Relaxed structures from a DFT study of CoCp2 adsorbed on hydroxylated monoclinic HfO2(-111), with 2.3 terminal OH, 2.3 bridging OH and 2.3 H2O per nm²

They can include metastable forms and reference structures, such as a clean host or a free molecule. Learned potentials proposed many of the starting structures, and made any amorphous part.

A slab (C10CoH34Hf36O84, net moment 1 μB), relaxed in r2SCAN+rVV10 with the first 54 atoms held:
165
Lattice="11.8704 0 0 -4.9449 11.0328 0 0 0 32" pbc="T T F"
H 5.781 0.335 5.001
H 0.175 4.016 5.002
H 6.436 7.677 5
H 2.74 1.61 5.149
H 3.403 8.965 5.148
O 3.085 2.509 5.249
H 2.27 3.106 5.204
H 9.008 5.277 5.155
O -2.521 6.178 5.25
H 8.532 6.772 5.204
O 3.746 9.864 5.249
H 2.93 10.46 5.204
O 6.57 0.337 5.549
O 7.226 7.679 5.548
O 0.965 4.016 5.55
H 7.351 2.435 5.778
H 1.745 6.111 5.779
H -3.86 9.795 5.774
O 7.866 3.129 6.224
O 2.26 6.805 6.224
O -3.345 10.486 6.223
O 10.631 0.476 6.784
O 5.026 4.154 6.785
O -0.58 7.831 6.784
O 4.208 0.469 6.934
O -1.397 4.146 6.936
O 4.867 7.824 6.936
Hf 9.511 2.274 7.338
Hf 3.906 5.952 7.338
Hf -1.699 9.63 7.337
Hf 3.778 2.548 7.42
Hf -1.828 6.225 7.42
Hf 4.438 9.903 7.42
O 8.237 0.675 7.487
O 2.632 4.353 7.487
O -2.974 8.031 7.483
Hf 6.253 0.118 7.598
O 1.75 1.951 7.561
Hf 0.649 3.796 7.598
O 8.016 5.628 7.565
Hf 6.913 7.473 7.598
O 2.41 9.307 7.561
Hf 0.501 0.396 7.899
Hf 6.766 4.074 7.9
Hf 1.161 7.751 7.899
O 5.815 2.093 8.199
O 0.21 5.771 8.199
O 6.476 9.449 8.198
O -0.583 2.231 8.48
O 5.682 5.909 8.48
O 0.077 9.586 8.479
O 8.479 3.11 8.806
O 2.873 6.789 8.806
O -2.731 10.466 8.805
O 3.739 2.847 9.46
O -1.867 6.521 9.458
O 4.398 10.201 9.459
O 6.619 0.161 9.84
O 1.012 3.841 9.841
O 7.278 7.514 9.838
O 0.204 0.295 10.023
O 6.471 3.968 10.022
O 0.864 7.645 10.021
Hf 5.463 1.995 10.36
Hf -0.141 5.669 10.357
Hf 6.122 9.35 10.358
O 4.207 0.415 10.607
Hf -0.268 2.297 10.64
O -1.399 4.09 10.61
Hf 6 5.968 10.615
O 4.866 7.767 10.607
Hf 0.396 9.646 10.615
O 9.646 1.68 10.817
Hf 8.515 3.481 10.814
O 4.04 5.361 10.808
Hf 2.904 7.16 10.81
O -1.565 9.038 10.807
Hf -2.702 10.843 10.805
Hf 8.393 0.098 11.038
Hf 2.787 3.78 11.039
Hf -2.818 7.459 11.032
O 1.771 1.809 11.391
O 8.037 5.477 11.395
O 2.433 9.155 11.394
O 7.236 1.939 11.576
O 1.624 5.613 11.579
O -3.979 9.297 11.566
O 4.519 2.934 11.939
O -1.087 6.604 11.937
O 5.174 10.278 11.939
O 6.011 6.308 12.63
O 0.412 9.986 12.626
O -0.259 2.639 12.661
O 3.23 7.21 12.943
O -2.375 10.892 12.934
O 8.846 3.541 12.966
O 2.44 3.678 13.189
O -3.177 7.365 13.167
O 3.088 11.02 13.182
Hf 1.482 1.694 13.514
Hf 7.746 5.378 13.514
Hf 2.143 9.051 13.521
Hf 7.603 1.956 13.799
Hf 1.989 5.638 13.809
Hf -3.618 9.32 13.792
O 0.238 0.128 13.869
O 5.61 1.408 13.878
O 6.512 3.813 13.889
O 0.899 7.491 13.856
O 6.269 8.757 13.902
Hf 4.476 3.216 13.971
O 0.004 5.087 13.955
Hf -1.134 6.912 13.957
Hf 5.129 10.572 13.972
Hf 4.991 7.171 14.098
Hf -0.61 10.856 14.088
Hf -1.281 3.497 14.179
O 9.64 1.591 14.475
O 4.034 5.293 14.495
O -1.577 8.979 14.482
O 3.234 1.619 14.629
O -2.389 5.353 14.601
O 3.88 8.97 14.636
O 0.475 2.621 15.17
O 6.664 6.342 15.204
O 1.043 10.009 15.195
H 0.988 3.31 15.622
H 7.17 7.08 15.594
H 1.56 10.723 15.615
O 7.244 1.624 15.829
O -3.941 9.03 15.846
O 1.682 5.447 15.877
H 5.974 2.587 16.179
O 5.178 3.213 16.166
H 5.561 4.099 16.238
H 0.409 6.425 16.194
O -0.424 6.995 16.165
H -0.101 7.908 16.199
H 6.629 9.982 16.196
O 5.804 10.561 16.166
H 11.062 0.436 16.284
H 8.023 1.666 16.395
H 2.496 5.456 16.389
H -3.131 9.033 16.365
H -0.821 4.52 16.525
C -1.54 3.831 16.952
H 8.48 5.077 16.999
C 9.009 4.202 17.346
H -0.235 2.189 17.729
C -1.2 2.674 17.728
C 8.486 3.186 18.21
C 9.507 2.229 18.429
H 7.487 3.157 18.618
H 0.3 6.069 18.935
H 9.437 1.343 19.041
Co -1.751 4.112 19.074
H -2.224 6.853 19.409
C -0.388 5.614 19.63
C -1.725 6.01 19.864
H 0.723 3.814 20.349
C -0.181 4.405 20.356
C 9.561 5.108 20.826
C -1.347 4.135 21.149
H 8.553 5.161 21.204
H 10.389 3.294 21.812

A slab (C10CoH34Hf36O84, net moment 1 μB), relaxed in r2SCAN+rVV10 with the first 54 atoms held:
165
Lattice="11.8704 0 0 -4.9449 11.0328 0 0 0 32" pbc="T T F"
H 5.781 0.335 5.001
H 0.175 4.016 5.002
H 6.436 7.677 5
H 2.74 1.61 5.149
H 3.403 8.965 5.148
O 3.085 2.509 5.249
H 2.27 3.106 5.204
H 9.008 5.277 5.155
O -2.521 6.178 5.25
H 8.532 6.772 5.204
O 3.746 9.864 5.249
H 2.93 10.46 5.204
O 6.57 0.337 5.549
O 7.226 7.679 5.548
O 0.965 4.016 5.55
H 7.351 2.435 5.778
H 1.745 6.111 5.779
H -3.86 9.795 5.774
O 7.866 3.129 6.224
O 2.26 6.805 6.224
O -3.345 10.486 6.223
O 10.631 0.476 6.784
O 5.026 4.154 6.785
O -0.58 7.831 6.784
O 4.208 0.469 6.934
O -1.397 4.146 6.936
O 4.867 7.824 6.936
Hf 9.511 2.274 7.338
Hf 3.906 5.952 7.338
Hf -1.699 9.63 7.337
Hf 3.778 2.548 7.42
Hf -1.828 6.225 7.42
Hf 4.438 9.903 7.42
O 8.237 0.675 7.487
O 2.632 4.353 7.487
O -2.974 8.031 7.483
Hf 6.253 0.118 7.598
O 1.75 1.951 7.561
Hf 0.649 3.796 7.598
O 8.016 5.628 7.565
Hf 6.913 7.473 7.598
O 2.41 9.307 7.561
Hf 0.501 0.396 7.899
Hf 6.766 4.074 7.9
Hf 1.161 7.751 7.899
O 5.815 2.093 8.199
O 0.21 5.771 8.199
O 6.476 9.449 8.198
O -0.583 2.231 8.48
O 5.682 5.909 8.48
O 0.077 9.586 8.479
O 8.479 3.11 8.806
O 2.873 6.789 8.806
O -2.731 10.466 8.805
O 3.74 2.855 9.461
O -1.863 6.529 9.457
O 4.4 10.207 9.456
O 6.619 0.167 9.838
O 1.014 3.842 9.841
O 7.281 7.514 9.837
O 0.204 0.298 10.024
O 6.471 3.97 10.022
O 0.862 7.645 10.021
Hf 5.46 1.998 10.358
Hf -0.139 5.669 10.357
Hf 6.123 9.349 10.356
O 4.202 0.417 10.589
Hf -0.268 2.302 10.642
O -1.4 4.089 10.591
Hf 6.001 5.969 10.617
O 4.866 7.767 10.598
Hf 0.395 9.648 10.613
O 9.65 1.683 10.832
Hf 8.517 3.487 10.814
O 4.043 5.361 10.816
Hf 2.904 7.16 10.809
O -1.56 9.037 10.824
Hf -2.703 10.847 10.803
Hf 8.392 0.1 11.033
Hf 2.785 3.784 11.043
Hf -2.816 7.454 11.033
O 1.766 1.816 11.391
O 8.038 5.479 11.393
O 2.435 9.157 11.382
O 7.236 1.946 11.576
O 1.626 5.613 11.576
O -3.976 9.295 11.561
O 4.512 2.926 11.943
O -1.102 6.566 11.944
O 5.166 10.267 11.933
O 6.025 6.323 12.63
O 0.429 10.032 12.614
O -0.243 2.691 12.667
O 3.244 7.222 12.942
O -2.37 10.913 12.925
O 8.858 3.56 12.968
O 2.436 3.689 13.202
O -3.173 7.365 13.173
O 3.082 11.021 13.173
Hf 1.482 1.705 13.514
Hf 7.757 5.385 13.518
Hf 2.148 9.059 13.505
O 0.879 7.51 13.734
O 0.235 0.13 13.807
Hf 7.605 1.963 13.784
Hf 2.002 5.662 13.815
Hf -3.615 9.328 13.778
O 5.614 1.418 13.902
O 6.517 3.818 13.877
O 6.276 8.761 13.911
Hf 4.478 3.227 13.972
Hf -1.124 6.925 13.962
Hf 5.13 10.578 13.96
O 0.032 5.102 14.05
Hf 5.001 7.179 14.098
Hf -0.611 10.871 14.075
Hf -1.272 3.51 14.196
O 9.632 1.589 14.437
O -1.574 8.996 14.448
O 4.056 5.286 14.472
O 3.224 1.629 14.637
O -2.383 5.355 14.634
O 3.882 8.983 14.636
O 0.401 2.538 15.188
O 6.66 6.332 15.209
O 1.024 9.984 15.193
H 7.178 7.046 15.621
H 1.545 10.684 15.629
O 7.266 1.658 15.834
O -3.918 9.072 15.837
H 0.869 3.056 15.854
O 1.813 5.846 15.874
O -0.346 7.209 16.116
H -0.086 8.143 16.075
O 5.866 10.628 16.134
H 11.187 0.489 16.185
H 5.974 2.627 16.197
O 5.179 3.245 16.169
H 5.555 4.136 16.227
H 0.532 6.695 16.167
H 6.666 10.012 16.171
H 8.073 1.63 16.353
H 2.626 5.822 16.384
H -3.109 9.079 16.357
H 8.828 3.698 16.556
C 9.791 3.465 16.989
H -1.11 5.47 17.06
C -1.093 4.43 17.34
H 9.569 1.34 17.718
C 10.13 2.264 17.7
C -0.066 3.78 18.104
C -0.456 2.435 18.304
H 0.836 4.25 18.463
H 0.088 1.682 18.854
Co 9.992 3.727 19.113
H 7.29 4.633 19.243
H -2.583 6.364 19.756
C 8.157 4.446 19.857
C 9.217 5.348 20.114
H 7.953 2.285 20.381
C 8.522 3.2 20.441
C -1.689 4.692 20.962
C 9.742 3.376 21.18
H -0.776 5.133 21.33
H 10.258 2.611 21.739
